Simulation summary

Ni2Pt in #139 by DFT-r2SCAN => net spin moment 0.61 μB/atom
Sr3RhSn3 in #12 by DFT-r2SCAN => V/N 30.4 Å3/atom